First-principles data

| crystal | symmetry | functional | g(EF) [per eV per atom] |
|---|---|---|---|
| hexagonal C1 Ge1 Ta2 | P6_3/mmc, no. 194 | r2SCAN | 0.29 |
| orthorhombic Ge2 Ni1 Pt1 | Pmn2_1, no. 31 | r2SCAN | 0.30 |
| hexagonal Ge2 La2 Ni1 Pd1 | P-6m2, no. 187 | r2SCAN | 1.05 |
| monoclinic Ca6 Sr1 Zn2 | C2/m, no. 12 | r2SCAN | 0.92 |
| hexagonal Cd3 Gd3 Rh2 | P-62m, no. 189 | r2SCAN | 0.51 |
| orthorhombic In3 La2 Rh4 | Cmce, no. 64 | r2SCAN | 0.42 |
| tetragonal Cu4 Ga3 La2 Sn1 | P-4m2, no. 115 | r2SCAN | 0.49 |
| orthorhombic Ga1 Se1 Y2 | Cmcm, no. 63 | r2SCAN | 0.39 |
| tetragonal Au1 Cu1 Ga1 | I4mm, no. 107 | r2SCAN | 0.26 |
| tetragonal Al4 Ni1 Si2 Sr1 | P4/mmm, no. 123 | r2SCAN | 0.21 |
| Nb4AuAl | Cmmm | r2SCAN | 0.77 |
| cubic Co1 Ga1 Ge1 | F-43m, no. 216 | r2SCAN | 0.61 |
| cubic Cr3 Mo1 | Fm-3m, no. 225 | r2SCAN | 0.22 |
| rhombohedral Ni2 Te3 | R-3m, no. 166 | r2SCAN+rVV10 | 0.53 |
| cubic Bi12 Ir4 Sr1 | Im-3, no. 204 | r2SCAN+rVV10 | 0.31 |
| tetragonal Sn1 Zn2 Zr1 | P4/mmm, no. 123 | r2SCAN | 0.26 |
| orthorhombic Fe2 Mn1 | Immm, no. 71 | r2SCAN | 0.67 |
| La2Ni4AuSn3 | P-4m2 | r2SCAN | 0.72 |
| rhombohedral Au1 Ba1 Zn2 | R3m, no. 160 | r2SCAN | 0.49 |
| tetragonal Ba1 Pd4 Si4 | I4/m, no. 87 | r2SCAN | 0.17 |
| monoclinic Cu3 Pd2 Ti2 | C2/m, no. 12 | r2SCAN | 0.52 |
| tetragonal Mg4 Sc1 Y3 | P4/mmm, no. 123 | r2SCAN | 0.90 |
| MgCoSn4 | I4/mcm | r2SCAN | 0.29 |
| monoclinic Au2 Pd1 Sr8 | C2/m, no. 12 | r2SCAN | 0.65 |